{"formula": "CaBe13", "sg": "Fm-3c, cubic", "xc": "r²SCAN+rVV10", "total magnetic moment per atom [μB/atom]": 0.00}
{"formula": "PaGe3", "sg": "Pm-3m", "xc": "r2SCAN meta-GGA", "total magnetic moment per atom [μB/atom]": 0.00}
{"formula": "cubic perovskite thallium cadmium trifluoride", "xc": "r2SCAN meta-GGA", "total magnetic moment per atom [μB/atom]": 0.00}
{"formula": "LuAlSi", "sg": "Cmcm", "xc": "DFT (PBE)", "total magnetic moment per atom [μB/atom]": 0.00}
{"formula": "Mg2PtH4", "sg": "I4/mmm, tetragonal", "xc": "r²SCANh", "total magnetic moment per atom [μB/atom]": 0.00}
{"formula": "Mn2MoO4", "sg": "Fd-3m, cubic", "xc": "r²SCAN+U", "total magnetic moment per atom [μB/atom]": 1.14}
{"formula": "RbMnZrF7", "sg": "Cmcm", "xc": "r²SCAN+U", "remark": "the magnetic order is undecided", "total magnetic moment per atom [μB/atom]": 0.00}
{"formula": "NiTeO4", "sg": "P-421m", "xc": "r²SCAN+U", "total magnetic moment per atom [μB/atom]": 0.00}
{"formula": "CaThF6", "sg": "P-6m2, hexagonal", "xc": "HSE06 hybrid DFT", "total magnetic moment per atom [μB/atom]": 0.00}
{"formula": "calcia", "sg": "Pm-3m, cubic", "xc": "r²SCAN+rVV10", "total magnetic moment per atom [μB/atom]": 0.00}
{"formula": "Na2MnTe2", "sg": "Ibam, orthorhombic", "xc": "r²SCAN+rVV10", "total magnetic moment per atom [μB/atom]": 0.00}
{"formula": "K2Nb2O5S", "sg": "P4mm, tetragonal", "xc": "r²SCAN+rVV10", "total magnetic moment per atom [μB/atom]": 0.00}